Computed values

We ran DFT (LDA) on the (001) facet of Mo1 Si1 [P2_13, #198] (thickness t = 7.3 Å) and found that its DOS within ~0.2 eV of E_F is 0.729 states/eV per atom.

We ran optB88-vdW on a sheet of TiS2 [P-3m1] (2 layers) and found that its cleavage energy is 0.48 J/m2.

When SrCuO2 [Cmcm] is calculated with DFT (LDA), the DOS within ~0.2 eV of E_F is 0.165 states/eV per atom.

When the (11-20) facet of Mg1 Se2 Zn1 [P3m1, #156] (thickness t = 6.1 Å) is calculated with HSE06@PBE, the calculated band gap is 3.46 eV.

We ran DFT-PBE on AlGaSb2 [P-4m2] and found that its mixing enthalpy with respect to F-43m AlSb and F-43m GaSb is 3.687 meV atom⁻¹.

We ran MACE-MPA-0 (machine-learned potential) on Ti substituting for In in CuInF4 [C2/m] (1 in 5) and found that its energy of substitution is -3.34 eV.

When a sheet of Ge2SSe [Pmc21] (4 layers) is calculated with rev-vdW-DF2 (remark: doubtful), the E_vac − E_CBM is 3.70 eV.

When As4 In5 Sb1 [I-4m2, #119] is calculated with PET-MAD-S 1.6+D3(BJ) (machine-learned potential), the elastic stiffness coefficient c44 is 32.52 GPa, the polycrystalline Poisson's ratio ν (Hill average) is 0.312, the theoretical Vickers hardness (H_v, empirical model) is 3.530 GPa, the polycrystalline longitudinal elastic wave velocity v_l is 3.890 km s⁻¹, the transverse acoustic velocity v_T in polycrystalline form is 2.032 km s⁻¹ and the elastic Debye temperature θ_D is 219.8 K.